Within r2SCAN, Cu2AgSn4 (R-3m, No. 166) is found to have a D(E_F) with spin-orbit interaction of 0.36 per eV per atom.
NbWZn4 (F-43m, No. 216) was studied in r2SCAN, where its imaginary part of the dielectric constant due to interband transitions at 3 eV equals 23 and its imaginary part of the dielectric constant due to interband transitions at 5 eV equals 7.6.
Within r2SCAN, Ti6SnBi (Amm2, No. 38) is found to have a magnetization M of 0.00 μB/atom.
CaMo(PO4)2 (C2/m, No. 12) was studied in r²SCAN+U, where its Curie–Weiss temperature equals -32 K.